Simulation summary

We ran r²SCAN+rVV10 on ottemannite Sn$_2$S$_3$ (Pnma) and found that its lattice thermal conductivity along the a axis at 300 K from the Boltzmann transport equation with r2SCAN is 0.97 W/m-K, its lattice thermal conductivity along the b axis at 300 K (BTE, r2SCAN) is 4.51 W/m-K, its c-axis lattice thermal conductivity at 300 K from the Boltzmann transport equation with r2SCAN is 0.77 W/m-K, its r2SCAN BTE mean free path Λ$_{50}$ at 50% thermal conductivity accumulation at 300 K is 13.9 nm, its isotopically pure average lattice thermal conductivity at 300 K (r2SCAN, BTE) is 2.13 W/m-K and its proportion of heat-carrying phonon scattering due to four-phonon interactions in an r2SCAN BTE calculation at 300 K is 11.7 %.
When BaMnAsF (P4/nmm) is calculated with DFT (r2SCAN) (remark: without scattering by spins), the lattice thermal conductivity along the a axis at 300 K from the Boltzmann transport equation with r2SCAN is 6.94 W/m-K, the lattice thermal conductivity along the b axis at 300 K (BTE, r2SCAN) is 6.94 W/m-K, the c-axis lattice thermal conductivity at 300 K from the Boltzmann transport equation with r2SCAN is 4.15 W/m-K, the isotopically pure average lattice thermal conductivity at 300 K (r2SCAN, BTE) is 6.02 W/m-K and the largest principal value of the r2SCAN BTE lattice thermal conductivity tensor at 300 K is 6.94 W/m-K.
We ran DFT (r2SCAN) on Zn$_2$GaO$_2$N (Cmc2$_1$) and found that its lattice thermal conductivity along the a axis at 300 K from the Boltzmann transport equation with r2SCAN is 33.18 W/m-K, its lattice thermal conductivity along the b axis at 300 K (BTE, r2SCAN) is 37.37 W/m-K, its c-axis lattice thermal conductivity at 300 K from the Boltzmann transport equation with r2SCAN is 40.19 W/m-K, its r2SCAN BTE mean free path Λ$_{50}$ at 50% thermal conductivity accumulation at 300 K is 208.5 nm, its isotopically pure average lattice thermal conductivity at 300 K (r2SCAN, BTE) is 39.02 W/m-K and its proportion of heat-carrying phonon scattering due to four-phonon interactions in an r2SCAN BTE calculation at 300 K is 7.4 %.
We ran DFT (r2SCAN) on orthorhombic ZnSiN2 (Pna21) and found that its lattice thermal conductivity along the a axis at 300 K from the Boltzmann transport equation with r2SCAN is 50.67 W/m-K, its lattice thermal conductivity along the b axis at 300 K (BTE, r2SCAN) is 52.19 W/m-K, its c-axis lattice thermal conductivity at 300 K from the Boltzmann transport equation with r2SCAN is 60.26 W/m-K, its r2SCAN BTE mean free path Λ$_{50}$ at 50% thermal conductivity accumulation at 300 K is 700.3 nm, its isotopically pure average lattice thermal conductivity at 300 K (r2SCAN, BTE) is 56.21 W/m-K and its proportion of heat-carrying phonon scattering due to four-phonon interactions in an r2SCAN BTE calculation at 300 K is 3.7 %.
When Mg2PbAs2 (Pnma) is calculated with r²SCAN+rVV10, the lattice thermal conductivity along the a axis at 300 K from the Boltzmann transport equation with r2SCAN is 1.09 W/m-K, the lattice thermal conductivity along the b axis at 300 K (BTE, r2SCAN) is 2.53 W/m-K, the c-axis lattice thermal conductivity at 300 K from the Boltzmann transport equation with r2SCAN is 1.33 W/m-K, the r2SCAN BTE mean free path Λ$_{50}$ at 50% thermal conductivity accumulation at 300 K is 21.8 nm, the isotopically pure average lattice thermal conductivity at 300 K (r2SCAN, BTE) is 1.66 W/m-K and the proportion of heat-carrying phonon scattering due to four-phonon interactions in an r2SCAN BTE calculation at 300 K is 8.0 %.
When Si16BC14N (P-42m) is calculated with DFT (r2SCAN), the lattice thermal conductivity along the a axis at 300 K from the Boltzmann transport equation with r2SCAN is 295.55 W/m-K, the lattice thermal conductivity along the b axis at 300 K (BTE, r2SCAN) is 295.55 W/m-K, the c-axis lattice thermal conductivity at 300 K from the Boltzmann transport equation with r2SCAN is 241.57 W/m-K, the r2SCAN BTE mean free path Λ$_{50}$ at 50% thermal conductivity accumulation at 300 K is 465.0 nm, the isotopically pure average lattice thermal conductivity at 300 K (r2SCAN, BTE) is 308.52 W/m-K and the proportion of heat-carrying phonon scattering due to four-phonon interactions in an r2SCAN BTE calculation at 300 K is 1.3 %.
When ordered NaTa$_{0.5}$Nb$_{0.5}$O$_2$ (Pm) is calculated with DFT (r2SCAN), the lattice thermal conductivity along the a axis at 300 K from the Boltzmann transport equation with r2SCAN is 15.03 W/m-K, the lattice thermal conductivity along the b axis at 300 K (BTE, r2SCAN) is 22.26 W/m-K, the c-axis lattice thermal conductivity at 300 K from the Boltzmann transport equation with r2SCAN is 6.66 W/m-K, the r2SCAN BTE mean free path Λ$_{50}$ at 50% thermal conductivity accumulation at 300 K is 40.8 nm, the isotopically pure average lattice thermal conductivity at 300 K (r2SCAN, BTE) is 14.46 W/m-K and the proportion of heat-carrying phonon scattering due to four-phonon interactions in an r2SCAN BTE calculation at 300 K is 4.0 %.
When Ge2Te3 (P-31m) is calculated with r²SCAN+rVV10 (remark: without scattering by electrons), the lattice thermal conductivity along the a axis at 300 K from the Boltzmann transport equation with r2SCAN is 2.40 W/m-K, the lattice thermal conductivity along the b axis at 300 K (BTE, r2SCAN) is 2.40 W/m-K, the c-axis lattice thermal conductivity at 300 K from the Boltzmann transport equation with r2SCAN is 0.94 W/m-K and the largest principal value of the r2SCAN BTE lattice thermal conductivity tensor at 300 K is 2.40 W/m-K.
We ran r²SCAN+rVV10 on ordered Cd$_{0.5}$Zn$_{0.5}$Sb$_2$ (P2$_1$/c) and found that its lattice thermal conductivity along the a axis at 300 K from the Boltzmann transport equation with r2SCAN is 3.64 W/m-K, its lattice thermal conductivity along the b axis at 300 K (BTE, r2SCAN) is 3.69 W/m-K, its c-axis lattice thermal conductivity at 300 K from the Boltzmann transport equation with r2SCAN is 5.07 W/m-K, its r2SCAN BTE mean free path Λ$_{50}$ at 50% thermal conductivity accumulation at 300 K is 155.8 nm, its isotopically pure average lattice thermal conductivity at 300 K (r2SCAN, BTE) is 4.14 W/m-K and its proportion of heat-carrying phonon scattering due to four-phonon interactions in an r2SCAN BTE calculation at 300 K is 12.1 %.
We ran DFT (r2SCAN) on GaAlO$_3$ (R32) and found that its lattice thermal conductivity along the a axis at 300 K from the Boltzmann transport equation with r2SCAN is 14.28 W/m-K, its lattice thermal conductivity along the b axis at 300 K (BTE, r2SCAN) is 14.28 W/m-K, its c-axis lattice thermal conductivity at 300 K from the Boltzmann transport equation with r2SCAN is 15.73 W/m-K, its r2SCAN BTE mean free path Λ$_{50}$ at 50% thermal conductivity accumulation at 300 K is 63.3 nm, its isotopically pure average lattice thermal conductivity at 300 K (r2SCAN, BTE) is 14.87 W/m-K and its proportion of heat-carrying phonon scattering due to four-phonon interactions in an r2SCAN BTE calculation at 300 K is 3.0 %.
We ran r²SCAN+rVV10 on ordered Cs$_{1.5}$Rb$_{0.5}$PbGe (I$\bar{4}$2d) and found that its lattice thermal conductivity along the a axis at 300 K from the Boltzmann transport equation with r2SCAN is 0.23 W/m-K, its lattice thermal conductivity along the b axis at 300 K (BTE, r2SCAN) is 0.23 W/m-K, its c-axis lattice thermal conductivity at 300 K from the Boltzmann transport equation with r2SCAN is 0.22 W/m-K, its r2SCAN BTE mean free path Λ$_{50}$ at 50% thermal conductivity accumulation at 300 K is 15.8 nm, its isotopically pure average lattice thermal conductivity at 300 K (r2SCAN, BTE) is 0.22 W/m-K and its proportion of heat-carrying phonon scattering due to four-phonon interactions in an r2SCAN BTE calculation at 300 K is 10.5 %.
We ran DFT (r2SCAN) on MgGaON (Pca2$_1$) and found that its lattice thermal conductivity along the a axis at 300 K from the Boltzmann transport equation with r2SCAN is 55.36 W/m-K, its lattice thermal conductivity along the b axis at 300 K (BTE, r2SCAN) is 41.44 W/m-K, its c-axis lattice thermal conductivity at 300 K from the Boltzmann transport equation with r2SCAN is 65.38 W/m-K, its r2SCAN BTE mean free path Λ$_{50}$ at 50% thermal conductivity accumulation at 300 K is 177.8 nm, its isotopically pure average lattice thermal conductivity at 300 K (r2SCAN, BTE) is 57.28 W/m-K and its proportion of heat-carrying phonon scattering due to four-phonon interactions in an r2SCAN BTE calculation at 300 K is 2.8 %.